rhombohedral Sn₃IrS₈ [R3̄m] by r2SCAN+rVV10 -> permittivity at 633 nm (ε1) 8.9, permittivity at 633 nm (ε2) 1.8